Computed values

Within DLPNO-CCSD(T)/CBS//B3LYP-D4 plus ωB97M-V/SMD solvation, the aqueous-phase reaction of HF2⁻ with Si(OH)2F-SiH3 (Si cluster model) that breaks the Si-Si bond (extra explicit waters: 3, etchant: 1 M, mechanism: associative) (remark: this method missed its lab check) is found to have an overall free-energy barrier ΔG‡ (25 °C, largest climb from the reactants or any earlier minimum) of 68.8 kJ/mol and a per-bond log10 TST rate (rate in s⁻¹) for 1 M etchant at T = 25 °C of 0.7.

the reaction of H2O2 with Ti(OH)2F–OTi(OH)3 (model compound for TiO2) in water that cleaves the Ti–O linkage but not the reagent's O–O bond (extra explicit waters: 3, etchant: 1 M, path: new group binds to the metal first) was studied in ωB97M-V/SMD//B3LYP-D4 (remark: this method missed its lab check; the metal has fewer neighbors than in many solids, so may react far more easily than its film; the metal may hold too few waters; ωB97M-V's barriers on metals are below measured ones; forms with a further bridge, which can be much lower, were left out), where its overall free-energy barrier ΔG‡ (25 °C, largest climb from the reactants or any earlier minimum) equals 41.9 kJ/mol and its per-bond log10 TST rate (rate in s⁻¹) for 1 M etchant at T = 25 °C equals 5.4.

the reaction in water of the HF2⁻ anion with the silicon nitride model compound Si(NHSiH3)2(OH)-NHSiH3 to break the Si–N bond (extra explicit waters: 3, etchant: 1 M, mechanism: associative) was studied in ωB97M-V/C-PCM//B3LYP-D4 (remark: this method missed its lab check; ωB97M-V's Si-N barriers are far below those from measured etch rates), where its overall free-energy barrier ΔG‡ (25 °C, largest climb from the reactants or any earlier minimum) equals 60.6 kJ/mol and its per-bond log10 TST rate (rate in s⁻¹) for 1 M etchant at T = 25 °C equals 2.2.

the aqueous cleavage of the Si-F bond of Si(OH)3-F by HO2⁻ (keeping its O-O bond) (extra explicit waters: 3, etchant: 1 M, mechanism: associative) was studied in r2SCAN-D4/SMD//B3LYP-D4 (remark: this method missed its lab check), where its overall free-energy barrier ΔG‡ (25 °C, largest climb from the reactants or any earlier minimum) equals 33.2 kJ/mol and its per-bond log10 TST rate (rate in s⁻¹) for 1 M etchant at T = 25 °C equals 7.0.